We ran EAM (force field) on AuCu2Ag in P4/mmm (remark: without LO-TO splitting) and found that its highest zone-center phonon is 209 cm-1.